DFT results

Within PET-OMat-S (machine-learned potential), Si₂GeC (P-4m2) (remark: doubtful: the cell and its end members may not have kept one structure) is found to have a mixing energy relative to SiC and SiGe in the F-43m structure of 405.1 meV atom⁻¹.